Computed values

ScAsS4 (P-1)
functional: r2SCAN+D3(BJ)
atomic volume: 22.6 Å3/atom

Ba3Eu3Ca2Mg4 (I4/mmm)
functional: DFT-PBEsol
remark: not the ground state
calculated density: 3.771 g/cm3
average nearest-neighbor distance: 3.619 angstrom
unit cell dimension a: 5.812 angstrom
lattice parameter c: 27.25 angstrom
mean Ba–neighbor distance (8 nearest neighbors): 3.695 angstrom
mean Eu–neighbor distance (8 nearest neighbors): 3.695 angstrom

Mg5S2SeTe2 (Cm)
functional: DD-RSH-CAM+SOC
calculated E_g: 3.43 eV

Mg₂Al₂Te₄Se (P3̄m1), -0.5% uniaxial strain parallel to [11̄00]
functional: r2SCAN+rVV10
strain energy: 0.146 meV per atom
uniaxial stress (tension positive): -0.327 GPa

CaO₂ (C2/c), +3% axial strain along [010] at fixed cross-section
functional: DFT-r2SCAN
strain energy: 5.746 meV per atom
uniaxial stress (tension positive): 4.888 GPa

CaMgPd₂Ge₂ (P3̄m1)
functional: DFT-r2SCAN
resistivity ρ at 300 K: 25.2 uOhm cm

Cd₂Hg₂ZnS₅ (I4̄m2)
functional: MACE-MPA-0 (machine-learned potential)
remark: without LO-TO splitting
top zone-centre optical mode: 271 1/cm

Pb₂CdSnSe₄ (P2/m)
functional: MACE-MPA-0 (machine-learned potential)
remark: without LO-TO splitting
top zone-centre optical mode: 143 1/cm